First-principles data

yttrium sesquiselenide (Y$_{2}$Se$_{3}$) (C2/c); r²SCAN+rVV10; elastic tensor component C$_{11}$ 68.8 GPa; elastic tensor component C$_{12}$ 27.1 GPa; elastic tensor component C$_{13}$ 29.0 GPa; elastic tensor component C$_{22}$ 97.8 GPa; elastic tensor component C$_{23}$ 40.8 GPa; elastic tensor component C$_{33}$ 98.2 GPa
CuCd2(PO4)2 (P-1); r2SCAN; elastic tensor component C$_{24}$ -1.1 GPa; elastic tensor component C$_{25}$ 9.9 GPa; elastic tensor component C$_{26}$ -10.3 GPa; elastic tensor component C$_{34}$ 3.8 GPa; elastic tensor component C$_{35}$ 16.7 GPa; elastic tensor component C$_{36}$ -7.8 GPa
ordered CdTe$_{0.75}$S$_{0.25}$ (Pmm2); r²SCAN+rVV10; elastic tensor component C$_{44}$ 19.9 GPa; elastic tensor component C$_{55}$ 19.8 GPa; elastic tensor component C$_{66}$ 8.4 GPa
C$_{3}$Fe$_{2}$Y$_{2}$ (C2/m); r2SCAN; elastic tensor component C$_{11}$ 239 GPa; elastic tensor component C$_{12}$ 32.7 GPa; elastic tensor component C$_{13}$ 61.8 GPa; elastic tensor component C$_{22}$ 254 GPa; elastic tensor component C$_{23}$ 104 GPa; elastic tensor component C$_{33}$ 275 GPa